| Compound | Space group | Case | Theory | Ionisation energy [eV] |
|---|---|---|---|---|
| (100)-oriented In$_{5}$P$_{2}$Sb$_{3}$ surface | Imm2, #44 | 4.4 Å film | r2SCAN | 5.22 |